Calculated properties

r2SCAN+U predicts that Lu$_{2}$CrO$_{6}$ (P2$_{1}$/m, No. 11) has a D$_{calc}$ of 7.22 g/cc and an energy above the lowest-energy combination of other phases of -27 meV atom⁻¹.
r²SCAN gives Sc$_{8}$B$_{8}$N$_{3}$Cl (P3m1, No. 156) a D$_{calc}$ of 3.88 g/cc, an energy above the lowest-energy combination of other phases of 36 meV atom⁻¹ and a density of states at the Fermi level of 0.27 per eV per atom.
r²SCAN gives Re8Al9Ge7 (P4mm) a D$_{calc}$ of 10.84 g/cc, an energy above the lowest-energy combination of other phases of 27 meV atom⁻¹, a cohesive energy per atom of 5.24 eV atom⁻¹ and a density of states at the Fermi level of 0.26 per eV per atom.
r²SCAN gives Ba2IrO4 (C2/c) a D$_{calc}$ of 7.83 g/cc, an energy above the lowest-energy combination of other phases of 5 meV atom⁻¹, a cohesive energy per atom of 5.36 eV atom⁻¹ and a density of states at the Fermi level of 0.31 per eV per atom.
r²SCAN gives V$_{2}$W$_{7}$N$_{10}$ (P4/mbm, No. 127) a D$_{calc}$ of 12.30 g/cc, a cohesive energy per atom of 6.55 eV atom⁻¹ and a density of states at the Fermi level of 0.218 per eV per atom.
r²SCAN predicts that Cr4BeB4 (C2/m) has a D$_{calc}$ of 5.83 g/cc, an energy above the lowest-energy combination of other phases of 23 meV atom⁻¹, a cohesive energy per atom of 5.07 eV atom⁻¹ and a density of states at the Fermi level of 0.50 per eV per atom.
r2SCAN+rVV10 gives As$_{2}$TeSe$_{2}$ (Pnma, No. 62) a D$_{calc}$ of 5.48 g/cc and a cohesive energy per atom of 2.84 eV atom⁻¹.
r²SCAN predicts that Fe$_{5}$Si (P$\bar{3}$m1, No. 164) has a D$_{calc}$ of 7.42 g/cc, an energy above the lowest-energy combination of other phases of 1 meV atom⁻¹, a cohesive energy per atom of 4.82 eV atom⁻¹ and a density of states at the Fermi level of 0.64 per eV per atom.
r²SCAN gives Tm$_{3}$Bi$_{13}$O$_{24}$ (P1, No. 1) a D$_{calc}$ of 9.43 g/cc and an energy above the lowest-energy combination of other phases of 35 meV atom⁻¹.
r²SCAN gives BeSnN$_{2}$ (Pna2$_{1}$, No. 33) a D$_{calc}$ of 5.91 g/cc and a cohesive energy per atom of 4.62 eV atom⁻¹.
r²SCAN predicts that Sc$_{2}$ON (R$\bar{3}$m, No. 166) has a D$_{calc}$ of 4.46 g/cc, an energy above the lowest-energy combination of other phases of -8 meV atom⁻¹, a cohesive energy per atom of 6.69 eV atom⁻¹ and a density of states at the Fermi level of 0.27 per eV per atom.
GGA-PBEsol predicts that KSc$_{4}$ZrOsIr$_{3}$Au$_{2}$ (P4mm, No. 99) has a D$_{calc}$ of 11.10 g/cc, an energy above the lowest-energy combination of other phases of 76 meV atom⁻¹ and a density of states at the Fermi level of 0.34 per eV per atom.
r2SCAN+rVV10 gives NaTeO$_{3}$ (R3, No. 146) a D$_{calc}$ of 5.32 g/cc, an energy above the lowest-energy combination of other phases of 91 meV atom⁻¹ and a cohesive energy per atom of 3.81 eV atom⁻¹.
r2SCAN+rVV10 gives Cs2LiAlAs2 (Ibam) a D$_{calc}$ of 4.37 g/cc, an energy above the lowest-energy combination of other phases of -55 meV atom⁻¹ and a cohesive energy per atom of 2.98 eV atom⁻¹.
r²SCAN predicts that Ni$_{12}$Pd$_{4}$B (Im$\bar{3}$m, No. 229) has a D$_{calc}$ of 9.78 g/cc, an energy above the lowest-energy combination of other phases of 90 meV atom⁻¹, a cohesive energy per atom of 4.60 eV atom⁻¹ and a density of states at the Fermi level of 1.29 per eV per atom.
r²SCAN gives YRh3O6 (C2/m) a D$_{calc}$ of 6.61 g/cc, an energy above the lowest-energy combination of other phases of 62 meV atom⁻¹ and a cohesive energy per atom of 5.36 eV atom⁻¹.
r²SCAN gives CsCo$_{6}$Ge$_{8}$ (P6/mmm, No. 191) a D$_{calc}$ of 6.46 g/cc, an energy above the lowest-energy combination of other phases of 93 meV atom⁻¹, a cohesive energy per atom of 4.04 eV atom⁻¹ and a density of states at the Fermi level of 0.78 per eV per atom.
r2SCAN+rVV10 gives Ba$_{3}$(O$_{2}$)$_{7}$ (C2/m, No. 12) a D$_{calc}$ of 4.15 g/cc, an energy above the lowest-energy combination of other phases of 40 meV atom⁻¹, a cohesive energy per atom of 3.88 eV atom⁻¹ and a density of states at the Fermi level of 0.19 per eV per atom.
GGA-PBEsol gives Zr5AgHg2 (P42/mcm) a D$_{calc}$ of 9.82 g/cc, an energy above the lowest-energy combination of other phases of 40 meV atom⁻¹ and a density of states at the Fermi level of 0.83 per eV per atom.
r²SCAN predicts that W$_{7}$Rh$_{2}$Al (P4/mmm, No. 123) has a D$_{calc}$ of 16.49 g/cc, an energy above the lowest-energy combination of other phases of 152 meV atom⁻¹, a cohesive energy per atom of 7.15 eV atom⁻¹ and a density of states at the Fermi level of 0.59 per eV per atom.
r²SCAN gives CaRh$_{3}$Ge$_{2}$ (Imma, No. 74) a D$_{calc}$ of 8.08 g/cc, an energy above the lowest-energy combination of other phases of -1 meV atom⁻¹, a cohesive energy per atom of 5.13 eV atom⁻¹ and a density of states at the Fermi level of 0.36 per eV per atom.
r2SCAN+rVV10 predicts that SrHg$_{2}$In (Cmcm, No. 63) has a D$_{calc}$ of 9.51 g/cc, an energy above the lowest-energy combination of other phases of 5 meV atom⁻¹, a cohesive energy per atom of 2.01 eV atom⁻¹ and a density of states at the Fermi level of 0.37 per eV per atom.
r2SCAN+rVV10 gives Sc$_{2}$CCl$_{2}$ (R$\bar{3}$m, No. 166) a D$_{calc}$ of 3.19 g/cc, an energy above the lowest-energy combination of other phases of -58 meV atom⁻¹ and a cohesive energy per atom of 5.63 eV atom⁻¹.
r²SCAN gives Ca$_{2}$NiSn$_{6}$ (Fm$\bar{3}$m, No. 225) a D$_{calc}$ of 6.20 g/cc, an energy above the lowest-energy combination of other phases of 160 meV atom⁻¹, a cohesive energy per atom of 3.41 eV atom⁻¹ and a density of states at the Fermi level of 0.41 per eV per atom.